According to LDA, Mg₄Cu₄As₃P in I4mm, tetragonal (remark: doubtful: it includes the strain energy of another functional's geometry) has an enthalpy of mixing ΔH_mix from the P4/nmm end members MgCuAs and MgCuP of 3.080 meV/atom. According to LDA, Pt3S4Se2 in P3m1 (remark: doubtful: it includes the strain energy of another functional's geometry) has an enthalpy of formation of -0.5 eV atom⁻¹.